tetragonal Sr3SiO5 (#130), substitutional Rb on the Sr site (Rb_Sr) (6-fold site), site fraction 1/12; MACE-MPA-0+D3(BJ) (machine-learned potential); substitution energy: 3.4 eV